First-principles data

Crystal & Symmetry & Case & Theory & Result \\
\hline
ordered Cu$_{5}$Al$_{0.5}$In$_{0.5}$ & P-62m & - & DFT-PBEsol & reflectance R at λ = 589 nm 78.25 %; k at 589 nm 3.805; optical constant n at 193 nm 1.220; k at 193 nm 1.785 \\
ZnO2 & Pa-3 & +1% uniaxial strain along [110] & DFT-PBEsol & reflectance R at λ = 589 nm 13.93 %; optical constant n at 589 nm 2.191; k at 589 nm 0.000; optical constant n at 193 nm 2.136; k at 193 nm 0.569 \\